Q: What does PBEsol give for AuInTe2(11-20) [No. 156] (6.8 Å film)?
A: The electron affinity χ is 4.48 eV.

Q: What does PBE give for NaLiAl2O4(010) [No. 12] (7.1 Å film)?
A: The electron affinity χ is 2.22 eV.

Task: estimate the HSEsol result for ordered Hf0.75Ti0.25O2(001) [No. 71] (10.0 Å film).
Answer: electron affinity χ 4.84 eV

Task: estimate the r2SCAN result for gamma-TaNO(001) (12.8 Å film).
Answer: electron affinity χ 4.29 eV

Task: estimate the PBE0@PBE result for the (100) surface of ZrO2 [Pca21] (5.3 Å film) (remark: doubtful: a label or description may not fit the structure that was computed).
Answer: electron affinity χ 2.52 eV
In the lab, ZrO2 (phase not stated) shows an electron affinity of 2.07 eV.

Q: What does PBE give for a film with its surfaces parallel to the (010) planes of ordered Hf0.5Zr0.5O2 (about 10 Å thick (on the ordered crystal's own axes), with S for the outermost O)?
A: The electron affinity χ is 4.61 eV.

Task: estimate the PBEsol result for the (100) surface of Al5P2As3 [I-4m2] (7.9 Å film).
Answer: electron affinity χ 4.41 eV

Q: What does PBE0@PBE give for a nanosheet of ordered Hf0.5Zr0.5S2 [No. 12] (1 layer)?
A: The electron affinity χ is 4.46 eV.

Q: What does HSE06@PBE give for Ga2AlSb3(110) [No. 20] (5.8 Å film)?
A: The electron affinity χ is 3.94 eV.

Task: estimate the HSE06@PBE result for CsCl(110) [No. 221] (16.8 Å film).
Answer: electron affinity χ 0.71 eV

Q: What does r²SCAN+rVV10 give for BAlN2(100) [No. 31] (12.7 Å film)?
A: The electron affinity χ is 2.01 eV.

Task: estimate the PBE result for delafossite CuInO2(11-20) (8.4 Å film).
Answer: electron affinity χ 4.40 eV

Q: What does PBE+D3(BJ) give for the (001) surface of α-Sn [Fd-3m] (16.4 Å film, hydrogen-capped)?
A: The electron affinity χ is 4.18 eV.

Task: estimate the PBEsol result for InGaS3(11-20) [No. 161] (12.7 Å film).
Answer: electron affinity χ 5.20 eV

Task: estimate the PBEsol result for Sr2MgWO6(100) [No. 87] (8.2 Å film).
Answer: electron affinity χ 3.62 eV

Q: What does HSE06 give for Ga3AsSb2(100) [No. 44] (4.3 Å film)?
A: The electron affinity χ is 3.59 eV.

Q: What does LDA give for the (110) surface of zinc-blende AlP [F-43m] (5.8 Å film)?
A: The electron affinity χ is 5.31 eV.

Task: estimate the revPBE result for ordered Sb2Se1.5Te1.5(010) [No. 12] (4.2 Å film).
Answer: electron affinity χ 3.48 eV

Q: What does HSE06@PBE give for a nanosheet of Bi3SbTe6 [No. 8] (2 layers)?
A: The electron affinity χ is 4.23 eV.

Task: estimate the PBEsol result for the (0001) surface of hexagonal diamond Si [P63/mmc] (9.5 Å film, hydrogen-capped).
Answer: electron affinity χ 3.80 eV

Task: estimate the HSE06@PBE result for wurtzite ZnSe(10-10) (6.9 Å film).
Answer: electron affinity χ 3.46 eV
Experiment gives ZnSe (cubic, F-43m) an electron affinity of 4.09 eV.

Task: estimate the LDA result for a film with its surfaces parallel to the (11-20) planes of GeTe (about 10 Å thick).
Answer: electron affinity χ 4.35 eV

Q: What does LDA give for ordered Mg0.5Cd0.5S(11-20) [No. 160] (6.1 Å film)?
A: The electron affinity χ is 3.93 eV.

Q: What does PBEsol give for Li2SiO3(110) [No. 36] (14.0 Å film)?
A: The electron affinity χ is 1.49 eV.